First-principles data

H⁺ release from aqueous [YCl2(H2O)6]⁺ with elimination of H2O to form dissolved [YCl2(OH)(H2O)4] by ωB97M-V/SMD//B3LYP-D4 with 12 explicit outer waters plus a DLPNO-CCSD(T) correction found without them (remark: the same calculation in ωB97M-V/SMD missed its lab check; the method's mean absolute error on like measurements is 1.9 log units; a species may have a lower form) -> acid dissociation exponent at 25 °C 8.5
atomic chlorine on the Si-terminated (011) face of RhSi with the MnP structure (lattice axes b < a < c), slab cell with a surface area of 1.58 nm² by rev-vdW-DF2 (remark: not checked against measurements) -> adsorbate formation energy averaged over the layer, 0.6 nm⁻², with the chemical potential set by Cl2(g) -2.21 eV, adsorbate formation energy averaged over the layer, 2.5 nm⁻², with the chemical potential set by Cl2(g) -2.19 eV, adsorbate formation energy averaged over the layer, 3.8 nm⁻², with the chemical potential set by Cl2(g) -2.16 eV, adsorbate formation energy averaged over the layer, 5.1 nm⁻², with the chemical potential set by Cl2(g) -2.13 eV, adsorbate formation energy averaged over the layer, 6.3 nm⁻², with the chemical potential set by Cl2(g) -2.00 eV, adsorbate formation energy averaged over the layer, 7.6 nm⁻², with the chemical potential set by Cl2(g) -1.93 eV
bare Ge(100), with buckled dimers (p(2×2)), Mo atom (in C5MoO5; bonded to 5 C, and to 2 Ge of the surface) of reacted Mo(CO)6 (split into C5MoO5 (on Ge) and CO (on Ge)), coverage 0.78 per nm² by PBEsol ΔSCF on r2SCAN+rVV10 geometries (remark: its lab check passed, but had no case like this; its calibration, in a metal, may not carry over; other products may be lower; less sure for a transition metal in a compound) -> Mo 3d5/2 core-level binding energy (CLBE, from the surface's pre-adsorption vacuum level, aligned to one measured peak) 232.91 eV
the reaction Mo((CH3)3CN)2(N(CH3)2)2* → Mo((CH3)3CN)(N(CH3)2)2* + (CH3)3CN* on Mo/N-terminated β-Mo2N(001) by optB88-vdW//rev-vdW-DF2 (remark: this method puts whole depositions too far uphill) -> reaction energy for separately adsorbed reactants and products -0.04 eV
β-Si3N4(0001) (6.0 NH2/nm², 6.0 NH/nm²) after Br substitution of 2.0 NH2/nm², reaction NH2(surface) + HBr(g) → Br(surface) + NH3(g), 1.50 nm² slab cell by HSE06//r2SCAN+rVV10 (remark: not checked against measurements) -> average reaction energy from zero to this coverage -0.39 eV, average reaction energy from 0.7 per nm² to this coverage -0.40 eV
amorphous InGaZnO_x (In/Ga/Zn molar ratio 1/1/4), Ga atom (bonded to 4 O; 3.38 Å from the defect) at an O vacancy holding one H (charge -1; as H on metal; the missing O was bonded to 2 Ga and 1 Zn; nearest metals Ga at 1.8 Å, Zn at 1.9 Å, Ga at 2.7 Å, Ga at 3.1 Å and Ga at 3.4 Å) by r²SCAN (remark: such values missed their lab check; a learned potential made the glass; it may ionize in a larger cell; metals trap two of the electrons, and in HSE06 such forms are almost never as stable as charge +1) -> ⁷¹Ga QCC (C_Q) 31.0 MHz, quadrupole asymmetry parameter η 0.30
SiCl_ads on molybdenum (111) by rev-vdW-DF2 -> total net Bader charge summed over the adsorbate atoms -0.56 e, adsorption-induced work function change at a coverage of one adsorbate per 1.2 nm² 0.44 eV, ω_max of the adsorbate (harmonic) 455 cm-1
Al(CH3CH(CH2)CH3)3 adsorbed on Al-terminated θ-CuAl2(001) precovered with 1.6 acac per nm², 1.83 nm² cell, acac: acetylacetonate by r2SCAN+rVV10//rev-vdW-DF2 (remark: the same calculation in rev-vdW-DF2 missed its lab check on clean surfaces; an adsorbed state may be short-lived) -> adsorption energy penalty vs. the clean surface (positive = weaker binding) 0.17 eV